formula	space group	system	method	remark	result
amorphous SiO2 with 4.1 OH/nm²	-	reaction O-H* + HfCp(NMe2)3 → O-Hf(C5H5)(NMe2)2* + HNMe2 (HfCp(NMe2)3 = (cyclopentadienyl)tris(dimethylamido)hafnium) at a full inhibitor layer of benzotriazole (bound by benzotriazole + OH* → C6H4N3* + H2O; 2.1 per nm²), 1.45 nm² cell, gas at 10 Pa	transition-state theory on optB88-vdW//r²SCAN+rVV10	not checked against measurements; from a constrained structure, not a true saddle; one patch of a glass that a learned potential made; the slab has a lower form; the top may be a constrained point on the way into the layer; with estimated vibrations	lg(r_net / s⁻¹) per site, competing pathways excluded, T = 150 °C 4.1; lg(r_net / s⁻¹) per site, competing pathways excluded, T = 250 °C 3.9; lg(r_net / s⁻¹) per site, competing pathways excluded, T = 350 °C 3.1
*Ti(NH2)Br2 → *Ti(NH)Br2 + *H on the N/Ti-terminated TiN(100) facet	-	-	RPBE//rev-vdW-DF2	this method puts whole depositions too far uphill	ΔrE for separately adsorbed species 0.32 eV
amorphous hydrogenated silicon carbonitride (a-SiCN:H) containing 39 at.% hydrogen (Si36N22C28H54 model)	-	reaction Si-N + H2 → Si-H + H-N of one molecule with one Si-N bond, at one 1.77 Å bond picked for a low product, with the attacked Si bonded to 1 H, 1 N and 2 C, and the leaving N to 1 H and 2 Si at angles of 114° and 121° to the bond	PBE0-D3(BJ) on r²SCAN+rVV10 geometries	the glass is a bond-switching model	calculated supercell bandgap at the Γ point prior to insertion of the molecule 5.49 eV; calculated Γ-point band gap of the supercell in the pre-reaction complex 5.61 eV; calculated Eg (Γ point, TS) 5.18 eV; calculated HOMO–LUMO gap of the product cell at Γ 5.57 eV
gas-phase dissociative ionization e⁻ + SbEt2 → SbEt⁺ + C2H5 + 2 e⁻	-	-	r²SCAN-D4//ωB97X-D3(BJ)	not checked against measurements	0 K thermochemical threshold energy 9.86 eV
the gas-phase ion-pair formation e⁻ + TiCl(NH2)3 → Ti(NH2)3⁺ + Cl⁻ + e⁻	-	-	ωB97M-V//ωB97X-D3(BJ)	not checked against measurements	0 K thermochemical threshold energy 7.28 eV
the aqueous reaction CH3C(O)OOH + SiH2(OH)(SiH2PH2) → CH3COOH + SiH2(OH)(OSiH2PH2)	-	undissociated molecules at 1 mol/L in pure water, no explicit solvent	ωB97M-V/C-PCM//B3LYP-D4	checked against only a few measurements	reaction free energy at 25 °C -540.0 kJ mol⁻¹
unsupported 8-cation-layer (011) slab cleaved from ferroelectric o-Hf0.5Zr0.5O2 (Pca21)	-	polar axis c, Hf and Zr in alternate planes, with 1 HF taken up on each face per 37 Å² cell	LDA on r²SCAN+rVV10 geometries	not checked against measurements; includes the effect of the field from its faces' net charge; it may have no barrier to the lower form; only metastable	slab energy in excess of the bulk crystal and free HF at 0 K, divided by the total area of both surfaces 0.746 J/m2; energy with respect to the bulk monoclinic (P21/c) phase and isolated HF at 0 K 261.5 meV per cation
Si-doped monoclinic HfO2 (P21/c) with 12.5% of the cations substituted and the dopants clustered on neighboring sites	-	stress-free, Hf28Si4O64 cell	r²SCAN+rVV10	not checked against measurements; the monoclinic phase is strongly distorted	Hill bulk modulus, BH 188 GPa; Hill shear modulus, GH 82 GPa
aqueous oxidation of the Si-Sb bond of SiH2(OH)-SbH2 (a cluster model of antimony-doped silicon) by peracetic acid	-	3 further explicit waters, etchant at 1 mol/L, multistep oxidation	ωB97M-V/SMD//B3LYP-D4	this method missed its lab check	ΔE_elec of the product complex vs. separated reactants -470.9 kJ mol⁻¹
the reaction CHCHC(O)CHC* + O* → CCHC(O)CHC* + OH* on Ru(0001)	-	-	rev-vdW-DF2	not checked against measurements	ΔrE for separately adsorbed species 0.45 eV
amorphous In-Zn-O with In:Zn = 1:2	-	O atom (bonded to 1 In and 2 Zn; 2.62 Å from the defect) at interstitial H (charge -1; as H on metal; nearest metals Zn at 1.6 Å, In at 1.9 Å, Zn at 2.7 Å, Zn at 2.8 Å and Zn at 2.8 Å)	DFT-r2SCAN	not checked against measurements; a learned potential made the glass; the structure isn't a minimum in HSE06; usually not the lowest form at this charge; without the cell's charged background, about 0.2 eV higher per unit of positive charge; with the core hole its sign may differ	O 1s binding energy shift in the initial-state approximation, relative to the O mean in the pristine film 0.00 eV; initial-state chemical shift of the O 1s XPS binding energy from the same atom's defect-free value -0.20 eV
Nb monovacancy in a-NbN	-	mean over sites	PBEsol on r²SCAN geometries	not checked against measurements; a learned potential made the glass; sites were chosen for an easy hop of the host's atom	migration barrier for a neighbouring Nb atom jumping into the vacancy 1.53 eV
ZrO2:In,Ta (12.5 and 12.5 cat%, respectively) in the monoclinic P21/c phase	-	stress-free, one quasi-random Zr24In4Ta4O64 cell	DFT-PBEsol	not checked against measurements	relative energy with respect to the ferroelectric Pca2_1 phase -40.9 meV per formula unit
4H-SiC	-	F incorporated on the C sublattice (F_C), 4H polytype, hexagonal (h) C site, charge +1, F relaxed off the site, no free-carrier scattering, 1e20 defects/cm³, 300 K, relaxation-time approximation	HSE06 (partly with r²SCAN force constants) + T-matrix and Boltzmann transport	the same calculation in r2SCAN missed its lab check on dopants that give free carriers; the defect's scattering is probably a little low; from a small supercell, whose images affect the defect strongly	frequency at which the cumulative κL reaches 50% of its total 2.4 THz; phonon mean free path (MFP) at which cumulative κ reaches 50% of the total 2200 nm
gas-phase reaction AuMe(py) → AuMe + pyridine	-	py: pyridine	a collision-limit estimate on PBE0-D3(BJ)	not checked against measurements	maximum possible log10 k∞ at 200 °C, k∞ in s⁻¹ 2.9; maximum possible log10 k∞ at 300 °C, k∞ in s⁻¹ 5.5; maximum possible log10 k∞ at 400 °C, k∞ in s⁻¹ 7.2
gas-phase reaction Al(CH3CH(CH2)CH3)2(CH3) → AlH(CH3CH(CH2)CH3)(CH3) + CH3C(CH2)CH3	-	-	PBE0-D3(BJ)	the same calculation in ωB97M-V missed its lab check on main-group barriers; the saddle lies below the separated products	enthalpy of activation at 298 K for a single step 97.9 kJ mol⁻¹; ΔS‡(298 K, 1 bar), single step -18 J/(mol K)
In-Ga-Zn oxide (amorphous, 3:1:1 metal atomic ratio)	-	O atom (bonded to 3 In; 1.69 Å from the defect) at interstitial H (charge +1; as a hydroxyl; nearest metals In at 2.6 Å, In at 2.6 Å, In at 2.8 Å, In at 2.9 Å and In at 3.1 Å)	DFT-r2SCAN	not checked against measurements; a learned potential made the glass; without the cell's charged background, about 0.2 eV higher per unit of positive charge; with the core hole its sign may differ	O 1s binding energy shift in the initial-state approximation, relative to the O mean in the pristine film 0.10 eV; initial-state chemical shift of the O 1s XPS binding energy from the same atom's defect-free value 0.38 eV
β-phase Si3N4 (0001) surface with areal densities of 6.0 NH2/nm² and 6.0 NH/nm²	-	band of the C-H stretch of CH3 bonded to N (the 2nd highest in wavenumber of 3 such; 3 modes per cell) at the reacting site after the step N-H* + SiMe2(NMe2)2 → N-SiMe(NMe2)2* + CH4, 1.5 nm² cell	DFT-PBEsol	not checked against measurements; the product may have lower forms; rough, from few k-points	infrared intensity per cell, sum of the two in-plane polarizations 250 km/mol
wurtzite GaN with Mg on 8.33% of the cation sites and Ta on 4.17% of the cation sites	-	stress-free, one quasi-random Ga42Mg4Ta2N48 cell	DFT (LDA)	the same calculation in r2SCAN+rVV10 missed its lab check	basal-plane high-frequency permittivity ε∞,11, 3 ∥ c 5.75; high-frequency dielectric constant parallel to the c axis 5.96
α-Al2O3	R-3c	complex of N incorporated on the O sublattice and an Al-site vacancy (N_O–V_Al), charge -3, spin 1/2, about C1 symmetry	r²SCAN on HSE06 geometries	-	sum of Al atomic spin populations 0.00 electrons; sum of N atomic spin populations 0.86 electrons; sum of O atomic spin populations 0.13 electrons
cubic Cu	Fm-3m	ledge along [1-12] on the (110)-oriented surface, unreconstructed, one layer high	LDA on rescaled PBEsol geometries	the same calculation in r2SCAN+rVV10 missed its lab check; not converged with the slab's thickness or the k-mesh; sensitive to numerical error, as the lowest step costs so little	edge energy per length divided by that of the step parallel to [1-10] 17.1
Si	P63/mmc	slip by 1/3[1-100] on (0001), in the glide set	PBEsol on r²SCAN geometries	not checked against measurements	unstable stacking energy, atoms relaxed only perpendicular to the fault plane 1760 mJ/m²; γ-surface energy at the full slip vector, atoms relaxed only perpendicular to the slip plane -25.0 mJ/m²
6R-CaSi2	R-3m	(11-20) top surface, current in that plane and perpendicular to [1-100], single crystal with fully diffuse surfaces	r²SCAN + a Boltzmann size-effect model	not checked against measurements; its bulk resistivity comes from a calculation that missed its lab check	resistivity of a 5 nm wide square wire at 295 K 83.9 micro-ohm cm; resistivity of a 10 nm wide square wire at 295 K 57.6 micro-ohm cm; resistivity of a 20 nm wide square wire at 295 K 43.1 micro-ohm cm
first transition state in the aqueous oxidation of the Si-Ge bond of Si(GeH3)2(OH)-GeH3 (a cluster model of SiGe) by peracetic acid	-	3 further explicit waters, etchant at 1 mol/L, multistep oxidation; at this point: Si-O forms and 2 H transfers	B3LYP-D4/C-PCM	-	Si–Ge(leaving group) distance 2.408 Å; magnitude of the imaginary vibrational frequency 80 cm-1; silicon–oxygen separation along the forming bond 2.188 Å; angle between the incoming and leaving groups at the reaction center 80 deg
monolayer GaSe on a polar monolayer of α-In2Se3-type Ga2Se3	-	1×1 on 1×1 cells, the polar layer strained to fit, the polar layer's dipole towards GaSe, which lies on its fourfold side	r²SCAN+rVV10	not checked against measurements	VBO (GaSe − polar layer) -0.871 eV; GaSe VB edge position relative to E_vac below the polar layer -7.185 eV
the reactant complex of the gas-phase reaction Al(CH3)3 + Si(OCH3)(OSiH3)3 → Al(OSi(OSiH3)3)(CH3)2 + C2H6	-	singlet; second reactant: a molecular model of a methoxy group; surface modeled: silica	ωB97X-D3(BJ)	-	C–C distance (bond formed in the reaction) 3.33 Å; C–C Mayer bond order (bond formed in the reaction) 0.00
rhombohedral-stacked WSe2 bilayer in the AbA BcB configuration	-	under a vertical pressure of 4 GPa, sites lettered from the bottom, anions in capitals	rev-vdW-DF2	not checked against measurements	potential step ΔV (upper minus lower vacuum) -99.0 mV; interlayer shear frequency ωS in the rigid-layer model 23.4 cm-1; layer-breathing mode (LBM) frequency for rigid layers 41.1 cm-1; splitting between the two highest valence bands at K 120 meV; ΔV (electrostatic potential averaged over atomic sites, top layer − bottom layer) -95.7 mV
amorphous MoO3 with 4.1 OH per nm² (a model of molybdenum's native oxide)	-	reaction HfCp(NMe2)3 → Hf(C5H5)(NMe2)2* + NMe2* (HfCp(NMe2)3 = (cyclopentadienyl)tris(dimethylamido)hafnium), 1.46 nm² cell	HSE06-D3(BJ)//r²SCAN+rVV10	r2SCAN+rVV10 missed its lab check on barriers; a lower path may exist; its electronic state is in doubt; one patch of a glass that a learned potential made; the path was followed in a higher electronic state	transition-state energy referenced to the reactants at infinite separation -0.47 eV
cubic diamond (C)	-	migration of the F interstitial, path: the lowest for long-range travel, charge +1	DFT-HSE06	a change of spin could lower the barrier	diffusion energy barrier 3.78 eV
bimolecular gas-phase insertion step SiF2 + ScCl3 → Sc(SiClF2)Cl2	-	-	collision-limit rate theory on PBE0-D3(BJ)//ωB97X-D3(BJ)	the same calculation in ωB97M-V missed its lab check on rates; no saddle was found, and the real rate may be far lower; one step's saddle wasn't found in DFT; may be far slower at low pressure; the bond is only partly broken in the product	decadic logarithm of an upper limit on the reaction rate constant in cm³ per molecule per second at 100 °C in the high-pressure limit -9.5; decadic logarithm of an upper limit on the reaction rate constant in cm³ per molecule per second at 200 °C in the high-pressure limit -9.4; decadic logarithm of an upper limit on the reaction rate constant in cm³ per molecule per second at 300 °C in the high-pressure limit -9.4; decadic logarithm of an upper limit on the reaction rate constant in cm³ per molecule per second at 400 °C in the high-pressure limit -9.4
hexagonal Ti	P63/mmc	vacancy-assisted Si migration, on Ti's site, paired with a vacancy of Ti	DFT-r2SCAN	-	local magnetic moment on Si in the transition state 0.0 Bohr magnetons; transition-state relaxation volume -10.6 Å³; closest Si-Ti contact in the saddle-point configuration 2.55 Å
ZrF4 (β polymorph), (100) surface	-	reaction Zr* + 4 F* + 2 C2H6(g) → Zr vacancy + ZrF2(C2H5)2(g) + 2 HF(g) at a top Zr atom (originally bonded to 6 F), 1.54 nm² cell	HSE06-D3(BJ)//r²SCAN+rVV10	r2SCAN+rVV10 missed its lab check on which materials etch	total reaction energy per atom removed 7.89 eV